{"compound": "B_W in a-W36Si14N50", "system": "averaged over sites", "method": "r2SCAN meta-GGA", "remark": "not checked against measurements; a learned potential made the glass; some hops don't start from their lowest state; some hops differ from the host atom's; only 2 sites gave a value; sites were chosen for an easy hop of the host's atom", "binding energy to a neighbouring W vacancy (positive if they attract) [eV]": -0.17, "activation energy of the vacancy hop relative to W's own (barrier difference less binding) [eV]": -0.43}
{"compound": "P_W in a-W4N", "system": "averaged over sites", "method": "PBEsol on r2SCAN geometries", "remark": "not checked against measurements; a learned potential made the glass; sites were chosen for an easy hop of the host's atom", "binding energy to a neighbouring W vacancy (positive if they attract) [eV]": 0.22, "barrier to hop into a neighbouring W vacancy [eV]": 0.45, "activation energy of the vacancy hop relative to W's own (barrier difference less binding) [eV]": -0.50}
{"compound": "Re_W in a-W36Si14N50", "system": "averaged over sites", "method": "r2SCAN meta-GGA", "remark": "not checked against measurements; a learned potential made the glass; sites were chosen for an easy hop of the host's atom", "binding energy to a neighbouring W vacancy (positive if they attract) [eV]": -0.53}
{"compound": "Pt_W in a-Ru46W28N26", "system": "averaged over sites", "method": "RPBE on r2SCAN geometries", "remark": "not checked against measurements; a learned potential made the glass; only 2 sites gave a value; sites were chosen for an easy hop of the host's atom", "binding energy to a neighbouring W vacancy (positive if they attract) [eV]": -0.04, "barrier to hop into a neighbouring W vacancy [eV]": 1.21, "activation energy of the vacancy hop relative to W's own (barrier difference less binding) [eV]": -0.06}
{"compound": "Zn_W in a-W36Si14N50", "system": "averaged over sites", "method": "PBEsol on r2SCAN geometries", "remark": "not checked against measurements; a learned potential made the glass; only 1 site gave a value; sites were chosen for an easy hop of the host's atom", "binding energy to a neighbouring W vacancy (positive if they attract) [eV]": 0.40}
{"compound": "V on W's site in amorphous Ru46W28N26", "system": "mean over sites", "method": "r2SCAN meta-GGA", "remark": "not checked against measurements; a learned potential made the glass; only 2 sites gave a value; sites were chosen for an easy hop of the host's atom", "binding energy to a neighbouring W vacancy (positive if they attract) [eV]": -0.03, "barrier to hop into a neighbouring W vacancy [eV]": 0.72, "activation energy of the vacancy hop relative to W's own (barrier difference less binding) [eV]": -0.54}
{"compound": "Hf on W's site in amorphous WSi2", "system": "mean over sites", "method": "r2SCAN meta-GGA", "remark": "not checked against measurements; a learned potential made the glass; only 2 sites gave a value; sites were chosen for an easy hop of the host's atom", "binding energy to a neighbouring W vacancy (positive if they attract) [eV]": -0.13}
{"compound": "Y_W in a-W36Si14N50", "system": "averaged over sites", "method": "PBEsol on r2SCAN geometries", "remark": "not checked against measurements; a learned potential made the glass; only 1 site gave a value; sites were chosen for an easy hop of the host's atom", "binding energy to a neighbouring W vacancy (positive if they attract) [eV]": 1.20, "activation energy of the vacancy hop relative to W's own (barrier difference less binding) [eV]": -0.84}
{"compound": "Be_W in a-W50Si20N30", "system": "averaged over sites", "method": "PBEsol on r2SCAN geometries", "remark": "not checked against measurements; a learned potential made the glass; some hops differ from the host atom's; only 1 site gave a value; sites were chosen for an easy hop of the host's atom", "binding energy to a neighbouring W vacancy (positive if they attract) [eV]": 0.03, "activation energy of the vacancy hop relative to W's own (barrier difference less binding) [eV]": -1.66}
{"compound": "P_W in a-Ta40W35Si25", "system": "averaged over sites", "method": "r2SCAN meta-GGA", "remark": "not checked against measurements; a learned potential made the glass; only 1 site gave a value; sites were chosen for an easy hop of the host's atom", "binding energy to a neighbouring W vacancy (positive if they attract) [eV]": 0.55, "activation energy of the vacancy hop relative to W's own (barrier difference less binding) [eV]": -1.73}